Q: What does DD-PBE0 give for one H2O molecule incorporated in a-InGaZnO4 (intact or as two OH groups) (remark: a learned potential made the glass; not checked against measurements, and a related check on crystals missed)?
A: The standard deviation over sites beside voids of the energy as two hydroxyls less that as the whole molecule is 0.19 eV.